Compound & Theory & Remark & E$_{act}$ vs. separately adsorbed reactants [eV] \\
\hline
the reaction CCH2CH2CH(O)CHC* + O* → CCH2CHCH(O)CHC* + OH* on Ru(0001) & r²SCAN+rVV10//rev-vdW-DF2 & the same calculation in rev-vdW-DF2 missed its lab check & 2.46 \\